{"formula": "TlAlTe2", "sg": "I-42d", "xc": "r2SCAN+rVV10", "net moment [μB per atom]": 0.00}
{"formula": "MgNi2O4", "sg": "Imma", "xc": "DFT (r2SCAN)", "volume [Å³ per atom]": 9.8}
{"formula": "Co2GeO4", "sg": "Fd-3m", "xc": "DFT (PBE)", "largest atomic moment [μB]": 2.52, "magnetisation [T]": 0.96, "size of the spin polarisation at Fermi level [%]": 100, "lead of parallel spins over the best other order [meV per magnetic atom]": 28, "experiment": "ordered moment 3.2 μB (cubic, for Co, 4.2 K)"}
{"formula": "CaVSiO5", "sg": "Cc", "xc": "DFT (r2SCAN)", "density [g/cm³]": 3.66, "energy above competing phases [meV/atom]": -5, "cohesive energy [eV/atom]": 6.26}
{"formula": "LaRh5Si3", "sg": "Cmcm", "xc": "DFT (r2SCAN)", "net moment [μB per atom]": 0.00}
{"formula": "RaBa2Cl6", "sg": "P-3m1", "xc": "r2SCAN0", "theoretical least direct gap [eV]": 7.83, "density [g/cm³]": 3.91, "energy above competing phases [meV/atom]": 2}
{"formula": "YbBrF", "sg": "P4/nmm", "xc": "DFT (PBEsol)", "PBEsol gap of the bands other than f, at the valence in the Hubbard-I limit [eV]": 4.7}
{"formula": "CsRbSe", "sg": "P4/nmm", "xc": "DFT (PBEsol)", "energy of formation [eV per atom]": -1.07}
{"formula": "Zn2In2S5", "sg": "R3m", "xc": "r2SCAN+rVV10", "energy of formation [eV per atom]": -0.78}
{"formula": "CdCrO4", "sg": "Cmcm", "xc": "hybrid DFT (HSE06)", "theoretical band gap [eV]": 3.54}
{"formula": "LaSI", "sg": "R-3m", "xc": "DFT (r2SCAN)", "volume [Å³ per atom]": 36.7}
{"formula": "La3Fe2Ni13", "sg": "Cmmm", "xc": "DFT (r2SCAN)", "energy of formation [eV per atom]": -0.21}
{"formula": "K10I9", "sg": "C2/m", "xc": "r2SCAN+rVV10", "largest atomic moment [μB]": 0.02}
{"formula": "FeCrO2(OH)2", "sg": "P21/c", "xc": "DFT (r2SCAN)", "energy of formation [eV per atom]": -1.67}
{"formula": "Li2SiF6", "sg": "P21212", "xc": "DFT (PBE)", "theoretical band gap [eV]": 8.09}
{"formula": "Sr(OH)Cl·H2O", "sg": "Cm", "xc": "r2SCAN+rVV10", "volume [Å³ per atom]": 14.3}